DFT results

4H-silicon carbide [P63mc], vacancy–N complex (V_Si–N_C), lowest-energy configuration for each charge state by DFT-r2SCAN (remark: not checked against measurements) => Ω_rel for q = -2 with EF at the valence-band maximum 0.9 Å^3, relaxation volume (charge state -2, electron reservoir at the CBM) 0.2 Å^3, dE_f/dε_∥ ((001) biaxial strain, tension positive, charge state -2, EF = E_VBM) 36 meV/%, strain derivative of the defect formation energy for uniaxial stress along [100] (tensile strain positive), charge state -2, EF at the VBM, minimum over defect orientations -17 meV/%, strain coefficient of the formation energy (tension positive) for uniaxial loading along [100] with free lateral relaxation, most positive over orientations, charge -2, Fermi level at EV 64 meV/%
gas-phase reaction CH3C(CH3)C(CH3)CH3 → dmbd + H2, dmbd: 2,3-dimethylbutadiene by transition-state theory on CCSD(T)//PBE0-D3(BJ) with Lindemann falloff (remark: the same calculation in ωB97M-V missed its lab check on main-group rates) => log10(k/s⁻¹) at 300 °C and 100 Pa N2 -11.5
clean RuAl(110), surface Ru atom (bonded to H, 6 Al and 4 Ru; level with the adsorbate-free surface's top heavy atom; one of 2 alike) beside intact adsorbed Ti(NMe2)4, adsorbed at a surface density of 1.00 × 10¹⁴ per cm² by RPBE ΔSCF on r²SCAN+rVV10 geometries (remark: its lab check passed, but had no case like this) => Ru 3d5/2 relative binding energy (substrate line set to zero) -0.15 eV
Cu (copper) [Fm-3m], uniaxial tension along [100] superimposed on a constant hydrostatic pressure of 8 GPa, other stress components relaxed, stress and strain relative to the hydrostatic state by DFT-r2SCAN (remark: past the first instability in r2SCAN) => lateral strain in the [010] direction at 25% elongation -5.8 %, lateral strain in the [010] direction at 27.5% elongation -6.1 %, lateral strain in the [010] direction at 30% elongation -6.3 %, lateral strain in the [010] direction at 32.5% elongation -6.5 %, lateral strain in the [010] direction at 35% elongation -6.7 %, lateral strain in the [010] direction at 37.5% elongation -6.8 %
the aqueous reaction CH6O6Si4 (SMILES C[Si]12O[SiH]3O[SiH](O[SiH](O3)O1)O2) + H2O → CH8O7Si4 (SMILES C[Si]1(O)O[SiH]2O[SiH](O)O[SiH](O2)O1), undissociated molecules at 1 mol/L in pure water, no explicit solvent by ωB97M-V/SMD//B3LYP-D4 (remark: checked against only a few measurements) => ΔG_rxn at 25 °C -39.7 kJ/mol, electronic energy difference ΔEel (products minus reactants) -65.3 kJ/mol
a-In–Ga–Zn–O with cation ratio In:Ga:Zn = 3:1:1, In atom (bonded to 5 O; 3.00 Å from the defect) at interstitial H (charge -1; as a hydroxyl; nearest metals In at 2.7 Å, In at 2.7 Å, In at 2.9 Å, In at 3.0 Å and Ga at 3.0 Å) by DFT-r2SCAN (remark: not checked against measurements; a learned potential made the glass; metals trap two of the electrons, and in HSE06 such forms are almost never as stable as charge +1; without the cell's charged background, about 0.2 eV higher per unit of positive charge; with the core hole its sign may differ) => In 1s binding energy shift in the initial-state approximation, relative to the In mean in the pristine film 0.30 eV, initial-state In 1s core-level shift (CLS) from the same atom's binding energy in the pristine structure 0.06 eV
interstitial Sn atom in fluorinated silicate glass (SiOF) containing 7% F, mean of per-cell minimum-energy sites by PBEsol on r²SCAN geometries (remark: not checked against measurements; the glass is a bond-switching model) => (+2/+1) charge transition level above the VBM 2.22 eV, (+1/0) charge transition level above the VBM 3.36 eV
hydroxylated (-111) surface of monoclinic HfO2, bearing 2.3 terminal and 2.3 bridging OH groups per square nanometre, reaction O-H* + O-HfCl3* → (O)2HfCl2* + HCl (later ligand exchange; following O-H* + HfCl4 → O-HfCl3* + HCl; the grafted Hf is bonded to two O and one OH of the surface), lateral cell area of 1.31 nm² by r²SCAN+rVV10 (remark: not checked against measurements) => E_rxn to fully separated products 2.13 eV, reaction energy to the adsorbed products, before desorption 1.53 eV, desorption energy of the gaseous product 0.60 eV
gas-phase dissociative electron attachment e⁻ + Te(NHMe)2 → Te(NHMe)⁻ + NHMe by B2GP-PLYP-D3(BJ)//ωB97X-D3(BJ) (remark: not checked against measurements) => thermochemical threshold at 0 K 0.50 eV
dissociative electron attachment to gas-phase BiCl3 yielding BiCl2⁻ + Cl by r²SCAN-D4//ωB97X-D3(BJ) (remark: not checked against measurements) => thermochemical threshold at 0 K 0.73 eV
m-ZrO2 (space group P21/c) with substitutional La at 12.5% and Ce at 6.25% of cation sites plus charge-compensating vacancies at 3.12% of O sites, relaxed lattice parameters and positions (zero stress), one Zr26La4Ce2O62 SQS, no configurational averaging by DFT (LDA) (remark: not checked against measurements) => mean high-frequency relative permittivity 5.33
aqueous conversion of [Mn(HPO4)(H2O)5] (octahedral, sextet, ligand bound by 1 phosphoryl O, protonated at phosphoryl O) to [Mn(HPO4)(H2O)4] (octahedral, sextet, ligand bound by 2 phosphoryl O, protonated at phosphoryl O), balanced by liquid water; ligand, in any protonation state: phosphate by LC-ωPBE-D3(BJ)/SMD//B3LYP-D4 with no outer waters (remark: not checked against measurements) => standard Gibbs energy change (ΔG°, 25 °C) 4.5 kJ/mol
MoF2(ads) on Mo3Si(110) with Si termination by r²SCAN+rVV10//rev-vdW-DF2 (remark: the same calculation in rev-vdW-DF2 missed its lab check) => formation energy relative to Mo(s), HF(g) and H2(g) -1.21 eV
a-InZnO (In:Zn = 2:1), In atom (bonded to 5 O at 2.12 to 2.15 Å), melt-quench model no. 2, without defects by LAK on r²SCAN geometries (remark: such values missed their lab check, which had only other elements; a learned potential made the glass) => C_Q(¹¹⁵In) -114 MHz
amorphous InGaZnO4 of low density (5.24 g/cm³), Ga atom (with a share of the trapped electrons; neighbours O at 1.86, 1.89 and 1.90 Å; nearest metal In at 2.64 Å; 4.2 Å from the defect) at interstitial H (charge -1; as a hydroxyl; nearest metals Zn at 2.5 Å, Ga at 2.5 Å, In at 2.6 Å, In at 2.7 Å and Zn at 3.0 Å) by r²SCAN ΔSCF (remark: not checked against measurements; a learned potential made the glass; metals trap two of the electrons, and in HSE06 such forms are almost never as stable as charge +1; includes a lasting rearrangement of the glass; without the cell's charged background, about 0.2 eV higher per unit of positive charge) => Ga 2p core-level binding energy shift relative to the Ga average in the defect-free film -0.26 eV
silicon-I, Zn–Sb complex (Zn_Si–Sb_Si), charge 0, spin 1/2, about Cs symmetry, nucleus: Si with 4 Si at 2.36 to 2.37 Å, 3.81 Å from the atom with the most spin, mean of 2 alike by DD-PBE0 on HSE06 geometries (remark: probably depends on the cell's size; the isotropic part lacks core polarization) => ²⁹Si isotropic hyperfine coupling constant -8.71 MHz, axial spin-dipolar term b of the ²⁹Si A-tensor (A∥ = a_iso + 2b) -3.97 MHz
substitutional As at the Si site 0.4 Å below the Sc-terminated ScSi(010) surface, axes c < a < b by RPBE on rescaled rev-vdW-DF2 geometries (remark: the same calculation in rev-vdW-DF2 missed its lab check on pure metals) => substitution energy E_sub with AsH3 gas minus 3/2 H2 as the As reservoir and solid Si as the Si reservoir -0.77 eV, E_seg (vs. equivalent site 5.4 Å deep, negative when this site is preferred) -0.21 eV
the gas-phase dissociation GeH2(OMe) → GeH(OMe) + H by B2GP-PLYP-D3(BJ)//ωB97X-D3(BJ) (remark: not checked against measurements) => BDE at 0 K 1.71 eV
H⁻ + RhHCl⁺ (rearranged) ion-pair channel of gas-phase RhH2Cl under electron impact by CCSD(T)//ωB97X-D3(BJ) (remark: not checked against measurements; a species has a lower, rearranged form) => thermochemical threshold at 0 K 10.16 eV
a bilayer of MoSSe (Se-Mo-S from the bottom) on WSe2 in AbA CaC stacking, sites lettered from the bottom, anions in capitals, strained to a common lattice by optB86b-vdW (remark: not checked against measurements; sensitive to the choice of valence shells) => ΔE_tot w.r.t. AbA BcB stacking 0.38 meV per unit cell, vdW gap d_vdW (atomic plane to atomic plane) 3.210 Å
In–N bond rupture by aqueous HCl attack on the [In(OH)3–NH2]⁻ cluster used to model InN in alkali, explicit solvation by 3 extra waters, 1 molar etchant in preassociated form, bond from metal to entering group formed first by PBE0-D3(BJ)/SMD//B3LYP-D4 (remark: this method missed its lab check; the change with temperature is unreliable; the metal has fewer neighbors than in many solids, so may react far more easily than its film; the metal may hold too few waters; ωB97M-V's barriers on metals are below measured ones) => per-bond log10 TST rate (rate in s⁻¹) for 1 M preassociated etchant at T = 80 °C 7.8
GaEt3 adsorbed on bare bixbyite Y2O3(111), not dissociated, surface concentration 0.52E14 cm-2 by r²SCAN+rVV10 => adsorbate net charge from Bader analysis -0.16 e, VL shift upon adsorption 0.05 eV
the sixth intermediate in the aqueous cleavage of the Si-N bond of Si(NH2)3-N(CH3)SiH3 (a cluster model of SiCN) by acid hydrolysis with H3O⁺, 3 further explicit waters, etchant at 1 mol/L, associative path; at this point: adduct by ωB97M-V/SMD//B3LYP-D4 => bond order (Wiberg) of the Si–N linkage to the departing fragment 0.39, charge of the central Si in Knizia's intrinsic atomic orbital scheme 1.72 e, q_IAO(leaving N) -0.77 e
gaseous Al(OH)3, name: trihydroxoaluminium by PBE0-D3(BJ)//ωB97X-D3(BJ) (remark: not checked against measurements; the ion is at best metastable) => AEA 0.13 eV, vertical detachment energy of the anion 1.02 eV